DFT results

Q: What does B2GP-PLYP-D3(BJ)//ωB97X-D3(BJ) give for the gas-phase ion-pair formation e⁻ + GaCl2(hmds) → GaCl(hmds)⁺ + Cl⁻ + e⁻ (hmds: bis(trimethylsilyl)amido) (remark: not checked against measurements)?
A: The thermochemical onset at 0 K is 7.25 eV.

Q: What does ωB97M-V//ωB97X-D3(BJ) give for the gas-phase dissociative electron attachment e⁻ + Ni(dmae)2 → Ni(dmae) + dmae⁻ (dmae: 2-dimethylaminoethoxo) (remark: not checked against measurements)?
A: The thermochemical onset at 0 K is 2.72 eV.